Calculated properties

## BaBrCl in R-3m
LDA results
mean atomic volume: 32.8 Å3/atom